- NbW2CN2 (space group Amm2), O substituting for N (next to 2 Nb and 4 W), 10% O: DFT (PBEsol) density of states within about 0.4 eV of the Fermi energy 0.346 states/eV per atom
- ordered Hf0.5Ti0.5TaO4 (space group Cm), Vac_Ta× (site 1 of 2), supercell size: 36 atoms: DFT (PBEsol) density of states within about 0.4 eV of the Fermi energy 0.149 states/eV per atom
- CaC2-type YC2, S_C, with 10% sulfur: r2SCAN+SOC density of states within about 0.4 eV of the Fermi energy 0.215 states/eV per atom
- U2Ni2In (space group P4/mbm), Al_In, site fraction 1/6: DFT (LDA) density of states within about 0.4 eV of the Fermi energy 2.576 states/eV per atom, total magnetization of the cell 11.78 Bohr magnetons, highest spin moment of any atom 0.898 Bohr magnetons
- CoPt3Ni2Al5Cd (space group C2/m), closely spaced impurity pair: HISS (remark: not the ground state) density of states within about 0.4 eV of the Fermi energy 0.219 states/eV per atom, near-E_F spin polarization -1.97 %, total magnetization of the cell 4.57 Bohr magnetons, highest spin moment of any atom 1.809 Bohr magnetons
- CrCo3 (space group Pm-3m): MS1 density of states within about 0.4 eV of the Fermi energy 0.772 states/eV per atom, near-E_F spin polarization -19.42 %, highest spin moment of any atom 1.330 Bohr magnetons
- Cr (space group Pm-3n), Si_Cr (14-fold site), site fraction 1/32: hybrid DFT (HSE06) density of states within about 0.4 eV of the Fermi energy 0.441 states/eV per atom
- In5AlAs6 (space group P-1): r2SCAN+D3(BJ) density of states within about 0.4 eV of the Fermi energy 0.472 states/eV per atom
- VCr2AlB4 (space group Pmmm): r2SCAN+rVV10 density of states within about 0.4 eV of the Fermi energy 0.365 states/eV per atom
- Ir2CuAl4 (space group R-3m), neutral Cu vacancy, 49-atom cell: DFT (r2SCAN) density of states within about 0.4 eV of the Fermi energy 0.265 states/eV per atom
- HfTa2Si2 (space group P4/mbm): DFT (r2SCAN) density of states within about 0.4 eV of the Fermi energy 0.252 states/eV per atom
- Hf2Ti3Al2C3 (space group R-3m), Ta_Ti (3-fold site), site fraction 1/12: r2SCAN+SOC density of states within about 0.4 eV of the Fermi energy 0.299 states/eV per atom